crystal & case & functional & remark & shortest bond length Si-Cl [Å] & longest bond length Si-Cl [Å] & height above the adsorbate-free surface's top heavy atom [Å] \\
\hline
Ru(0001)-p(2×2)-O (θ = 1/4, hcp sites) & Si atom (bonded to 4 Cl) of intact adsorbed SiCl4, adsorption density 0.99 nm⁻² & r²SCAN+rVV10 & at best metastable, as a reacted form is lower & 2.01 & 2.07 & 2.8 \\